compound & space group & theory & result \\
\hline
orthorhombic Ca2Rh2Ge & Fdd2 & r2SCAN meta-GGA & CIE 1976 lightness 75; a* value 2; color parameter b* 2; C*ab 3 \\
monoclinic BaPtSb2 & P2/m & r2SCAN+rVV10 & N(EF) with SOC 0.13 per eV per atom \\
monoclinic C11H18BNO5 & P2_1 & r2SCAN+rVV10 & electric field gradient (EFG) Vzz at boron nuclei 3.04 ×10²¹ V/m²; ηQ(B) 0.43; magnitude of the B quadrupole coupling constant 2.98 MHz; frequency of the uppermost B NQR line 1.54 MHz; electric field gradient (EFG) Vzz at nitrogen nuclei 2.55 ×10²¹ V/m²; ηQ(N) 0.92 \\
Ca5In2Ga2 & Cmce & r2SCAN meta-GGA & unscreened Drude plasma energy 2.73 eV; minimum unscreened ħω_p over polarizations 2.21 eV; energy of the lowest plasmon mode 11.16 eV; plasmonic figure of merit −ε′/ε″ at 633 nm 0.16; solar energy absorption of an opaque layer 40 %; daylight transmittance of a 10 nm film 31 % \\